First-principles data

When the gas-phase ion-pair formation e⁻ + CFI3 → CFI2⁺ + I⁻ + e⁻ is calculated with r2SCAN-D4//ωB97X-D3(BJ) (remark: not checked against measurements), the thermochemical onset at 0 K is 6.30 eV.

When H on Sb's site in AlSb in F-43m is calculated with r2SCAN+rVV10 with HSE06 band edges (remark: spin-orbit coupling matters here, and is left out), the E(2+/0) - E<sub>VBM</sub> is 0.46 eV and the E<sub>CBM</sub> - E(2+/0) is 1.30 eV.

We ran transition-state theory on HSE06-D3(BJ)//r2SCAN+rVV10 on the ligand transfer F* + SiCl4 → Cl* + SiFCl3, which hands Cl to a top Ga atom (originally bonded to 5 F) on GaF3(01-12) at its fivefold site (2.01 nm² cell) (remark: r2SCAN+rVV10 missed its lab check on barriers) and found that its log10 of the reaction rate per free site (s⁻¹) from the gas at 1 Torr and 150 °C is 2.7, its log10 of the reaction rate per free site (s⁻¹) from the gas at 1 Torr and 250 °C is 2.3, its log10 of the reaction rate per free site (s⁻¹) from the gas at 1 Torr and 350 °C is 2.0, its log10 of the rate constant (s⁻¹) from the adsorbed state at 150 °C is 7.5, its log10 of the rate constant (s⁻¹) from the adsorbed state at 250 °C is 8.3 and its log10 of the rate constant (s⁻¹) from the adsorbed state at 350 °C is 8.8.

We ran harmonic transition-state theory on r2SCAN+rVV10//rev-vdW-DF2 on conversion of the ring species cyclo[C(CCH)CCHCHCH]* to cyclo[C(CC)CCHCHCH]* with release of H* onto Al/Ni-terminated NiAl(110) (remark: the same calculation in rev-vdW-DF2 missed its lab check on barriers) and found that its base-10 logarithm of the forward reaction rate constant in s⁻¹ at 200 °C is 3.2, its base-10 logarithm of the forward reaction rate constant in s⁻¹ at 300 °C is 5.0, its base-10 logarithm of the forward reaction rate constant in s⁻¹ at 400 °C is 6.2 and its log10 of the backward rate constant in site⁻¹ s⁻¹ at 300 °C and unit coverages is 5.5.